PtCu, (11-20) film, ~10 Å slab cut parallel to the {110} planes of the cubic parent structure by AM05 → electron work function 4.76 eV
ZrSi2 (110) surface in Fddd, No. 70, thickness t = 4.4 Å by r²SCAN → electron work function 3.55 eV; vs expt.: ZrSi2 (Cmcm): work function = 3.95 eV
2H-CuScO2, V_{O}⁰, 32-atom simulation cell, with respect to the elemental phases by MACE-MPA-0+D3(BJ) (machine-learned potential) → formation enthalpy 5.55 eV
LaSO (110) surface in Cmce, No. 64, thickness t = 8.0 Å by PBEsol → EA 1.72 eV
CdGeBr6, sheet by HSEsol → valence band maximum below the vacuum level 7.82 eV
GaAl2P3 (010) surface in Imm2, No. 44, thickness t = 11.6 Å by PBE+D3(BJ) (remark: doubtful: it includes the strain energy of another functional's geometry) → surface energy 1.20 J m⁻²
BaSrF2ClI in Pm, Te substituting for Cl (9-fold site), 25% Te by HSE06+D3(BJ)-ATM → calculated widest gap in the density of states around E_F 2.884 eV, calculated energy of the lowest unoccupied state relative to the highest occupied state 1.418 eV, net spin magnetization integrated over the cell 1 μB, largest local magnetic moment (spin contribution) 0.569 μB
Pt3Se4Te2 in P3m1, No. 156, sheet, 2-layer stack by LDA (remark: doubtful) → electron work function 5.08 eV
Ca6O4SeS in P-3m1, neutral O vacancy (site 2 of 2), 36-atom cell, from the pure elements by LDA (remark: doubtful: it includes the strain energy of another functional's geometry) → formation enthalpy 6.91 eV
ordered In0.6Al0.4As0.4Sb0.6 (100) surface in Imm2, No. 44, thickness t = 4.4 Å by SevenNet-l3i5 (machine-learned potential) → surface energy 0.35 J m⁻²
LaYSc2O6 in I-42m by PBEsol → cell volume per atom 12.6 Å³ per atom
ordered In0.5Ga0.5As0.75Sb0.25 (11-20) surface in R3m, No. 160, thickness t = 8.5 Å by r²SCAN → EA 3.81 eV